Computed values

the aqueous equilibrium [Ni(NO3)2(H2O)4] + NO3⁻ ⇌ [Ni(NO3)3(H2O)3]⁻ + H2O (ligand, in any protonation state: nitrate) was studied in PBE0-D3(BJ)/SMD//B3LYP-D4 with no outer waters (remark: the same calculation in ωB97M-V/SMD missed its lab check; the method's mean absolute error on like measurements is 8.8 log units), where its log K for binding at 25 °C equals -0.4. the reaction [Ni(C₂O₄)(H₂O)₄] + C₂O₄²⁻ ⇌ [Ni(C₂O₄)₂(H₂O)₂]²⁻ + 2 H₂O in aqueous solution (ligand, in any protonation state: oxalate) was studied in r²SCAN-D4/SMD//B3LYP-D4 with no outer waters (remark: the same calculation in ωB97M-V/SMD missed its lab check; the method's mean absolute error on like measurements is 8.8 log units), where its log K for binding at 25 °C equals 10.8. Within PBE0-D3(BJ)/SMD//B3LYP-D4 with 12 explicit outer waters, the reaction of [Ru(H₂O)₆]³⁺ with C₂H₃N₃ in water to yield [Ru(C₂H₃N₃)(H₂O)₅]³⁺ and H₂O (ligand, in any protonation state: 1,2,4-triazole) (remark: the same calculation in ωB97M-V/SMD missed its lab check; the method's mean absolute error on like measurements is 2.2 log units) is found to have a log K for binding at 25 °C of 6.8. the reaction [Ru(H₂O)₆]³⁺ + C₈H₄O₄²⁻ ⇌ [Ru(C₈H₅O₄)(OH)(H₂O)₄]⁺ + H₂O in aqueous solution (ligand, in any protonation state: phthalate) was studied in r²SCAN-D4/SMD//B3LYP-D4 with no outer waters (remark: the same calculation in ωB97M-V/SMD missed its lab check; the method's mean absolute error on like measurements is 8.8 log units), where its log K for binding at 25 °C equals 27.6. Within LC-ωPBE-D3(BJ)/SMD//B3LYP-D4 with no outer waters, [CdCl(H₂O)₅]⁺(aq) + Cl⁻(aq) ⇌ [CdCl₂(H₂O)₄](aq) + H₂O (remark: the same calculation in ωB97M-V/SMD missed its lab check; the method's mean absolute error on like measurements is 8.8 log units) is found to have a log K for binding at 25 °C of 8.4. Within PBE0-D3(BJ)/SMD//B3LYP-D4 with 12 explicit outer waters, coordination of the C₃H₃N₂⁻ anion to [Au(H₂O)₂]⁺ in water to yield neutral [Au(C₃H₄N₂)(OH)] and release one H₂O (ligand, in any protonation state: pyrazole) (remark: the same calculation in ωB97M-V/SMD missed its lab check; the method's mean absolute error on like measurements is 2.2 log units) is found to have a log K for binding at 25 °C of 17.2. the reaction [Fe(H₂O)₆]²⁺ + H₃SiO₄⁻ ⇌ [Fe(H₃SiO₄)(H₂O)₅]⁺ + H₂O in aqueous solution (ligand, in any protonation state: silicate) was studied in LC-ωPBE-D3(BJ)/SMD//B3LYP-D4 with no outer waters (remark: the same calculation in ωB97M-V/SMD missed its lab check; the method's mean absolute error on like measurements is 8.8 log units), where its log K for binding at 25 °C equals 10.8. Within LC-ωPBE-D3(BJ)/SMD//B3LYP-D4 with no outer waters, the aqueous equilibrium [Ce(HO2)(H2O)7]³⁺ + HO2⁻ ⇌ [Ce(HO2)2(H2O)5]²⁺ + 2 H2O (ligand, in any protonation state: peroxide) (remark: the same calculation in ωB97M-V/SMD missed its lab check; the method's mean absolute error on like measurements is 8.8 log units) is found to have a log K for binding at 25 °C of 22.8. the ligand exchange reaction [Y(H₂O)₈]³⁺ + H₃SiO₄⁻ → [Y(H₃SiO₄)(H₂O)₇]²⁺ + H₂O in water (ligand, in any protonation state: silicate) was studied in LC-ωPBE-D3(BJ)/SMD//B3LYP-D4 with no outer waters (remark: the same calculation in ωB97M-V/SMD missed its lab check; the method's mean absolute error on like measurements is 8.8 log units), where its log K for binding at 25 °C equals 12.1. the aqueous binding of SO₄²⁻ to [Sn(H₂O)₅]²⁺ yielding [Sn(SO₄)(H₂O)₃] + 2 H₂O (ligand, in any protonation state: sulfate) was studied in ωB97M-V/C-PCM//B3LYP-D4 with no outer waters (remark: the same calculation in ωB97M-V/SMD missed its lab check), where its log K for binding at 25 °C equals 22.3. Within LC-ωPBE-D3(BJ)/SMD//B3LYP-D4 with no outer waters, the aqueous-phase ligand substitution [Zn(H₂O)₆]²⁺ + CH₃S⁻ → [Zn(CH₃S)(H₂O)₄]⁺ + 2 H₂O (ligand, in any protonation state: methanethiolate) (remark: the same calculation in ωB97M-V/SMD missed its lab check; the method's mean absolute error on like measurements is 8.8 log units) is found to have a log K for binding at 25 °C of 18.1. the aqueous equilibrium [Zn(C2H3O2)(H2O)5]⁺ + C2H3O2⁻ ⇌ [Zn(C2H3O2)2(H2O)4] + H2O (ligand, in any protonation state: acetate) was studied in ωB97M-V/SMD//B3LYP-D4 with 12 explicit outer waters (remark: this method missed its lab check; the method's mean absolute error on like measurements is 1.8 log units), where its log K for binding at 25 °C equals 1.4 and its standard Gibbs free energy of reaction at 25 °C equals -8.2 kJ/mol. [Ni(H₂O)₆]²⁺ + C₇H₆N₂ ⇌ [Ni(C₇H₆N₂)(H₂O)₅]²⁺ + H₂O in water (ligand, in any protonation state: benzimidazole) was studied in PBE0-D3(BJ)/SMD//B3LYP-D4 with 12 explicit outer waters (remark: the same calculation in ωB97M-V/SMD missed its lab check; the method's mean absolute error on like measurements is 2.2 log units), where its log K for binding at 25 °C equals 4.4. the aqueous equilibrium [Sn(H2O)6]⁴⁺ + Cl⁻ ⇌ [SnCl(H2O)5]³⁺ + H2O was studied in LC-ωPBE-D3(BJ)/SMD//B3LYP-D4 with no outer waters (remark: the same calculation in ωB97M-V/SMD missed its lab check; the method's mean absolute error on like measurements is 8.8 log units), where its log K for binding at 25 °C equals 22.0. Within ωB97M-V/SMD//B3LYP-D4 with no outer waters, the aqueous equilibrium [Al(H2O)6]³⁺ + C5HF6O2⁻ ⇌ [Al(C5HF6O2)(H2O)4]²⁺ + 2 H2O (ligand, in any protonation state: hexafluoroacetylacetonate) (remark: this method missed its lab check; the method's mean absolute error on like measurements is 8.1 log units) is found to have a log K for binding at 25 °C of 10.0 and a standard Gibbs free energy of reaction at 25 °C of -57.2 kJ/mol. the reaction [Co(H₂O)₆]²⁺ + C₃H₃N₂⁻ ⇌ [Co(C₃H₄N₂)(OH)(H₂O)₄]⁺ + H₂O in aqueous solution (ligand, in any protonation state: pyrazole) was studied in PBE0-D3(BJ)/SMD//B3LYP-D4 with 12 explicit outer waters (remark: the same calculation in ωB97M-V/SMD missed its lab check; the method's mean absolute error on like measurements is 2.2 log units), where its log K for binding at 25 °C equals 9.1.